DFT results

IrAl<sub>2</sub> in Fm-3m, +1% uniaxial strain along [111]
functional: DFT-PBEsol
density of states within about 0.2 eV of the Fermi level: 0.423 states/eV per atom
mean Fermi velocity: 8.405 10⁵ m/s
energy relative to the unstrained cell: 0.649 meV/atom
uniaxial stress, positive in tension: 1.302 GPa

In<sub>2</sub>BSbAs<sub>2</sub> in Imm2
functional: mBEEF
density of states within about 0.2 eV of the Fermi level: 0.096 states/eV per atom

Mo<sub>4</sub>AgGeC<sub>2</sub> in P-6m2
functional: r2SCAN+SOC
density of states within about 0.2 eV of the Fermi level: 0.508 states/eV per atom

mitrofanovite Pt3Te4 in R-3m
functional: DFT (LDA)
density of states within about 0.2 eV of the Fermi level: 0.336 states/eV per atom

FeNi<sub>6</sub>Ge in P4/mmm, +0.8% uniaxial strain along [001]
functional: SCAN
density of states within about 0.2 eV of the Fermi level: 0.558 states/eV per atom
spin polarisation near the Fermi level: -51.15 %
largest spin moment on one atom: 3.211 μB

hexagonal yttrium disilicide, +3.38% shear strain between [1-100] and [11-20]
functional: DFT-HSE06
density of states within about 0.2 eV of the Fermi level: 0.494 states/eV per atom
mean Fermi velocity: 7.618 10⁵ m/s

La<sub>2</sub>Pd<sub>4</sub>GaAl<sub>3</sub> in P-4m2
functional: DFT-HSE06
density of states within about 0.2 eV of the Fermi level: 0.476 states/eV per atom

GeSe (germanium(II) selenide) in P6<sub>3</sub>/mmc, +2.4% biaxial strain in the (10-10) plane, other dimensions held
functional: DFT (LDA)
density of states within about 0.2 eV of the Fermi level: 0.234 states/eV per atom
mean Fermi velocity: 4.997 10⁵ m/s
energy relative to the unstrained cell: 11.66 meV/atom
mean in-plane stress, positive in tension: 3.527 GPa

Ba<sub>2</sub>Cu<sub>2</sub>PAs in P-6m2, +1.5% biaxial strain in the (10-10) plane
functional: SCAN+rVV10
density of states within about 0.2 eV of the Fermi level: 0.119 states/eV per atom

NiCu<sub>2</sub> in Cmmm, on the lattice of NiAu2
functional: PBEsol+SOC
density of states within about 0.2 eV of the Fermi level: 1.187 states/eV per atom

Mn<sub>2</sub>Ni<sub>3</sub>Au<sub>3</sub> in Pmmm
functional: DFT-r2SCAN
density of states within about 0.2 eV of the Fermi level: 0.514 states/eV per atom
shear modulus (Hill average): 65.49 GPa
Young's modulus (Hill average): 173.5 GPa
largest spin moment on one atom: 4.053 μB
Poisson's ratio (Hill average): 0.324
longitudinal speed of sound in a polycrystal: 4.399 km/s

ZrPtSe<sub>2</sub>Te<sub>2</sub> in P-3m1
functional: DFT (LDA)
density of states within about 0.2 eV of the Fermi level: 0.316 states/eV per atom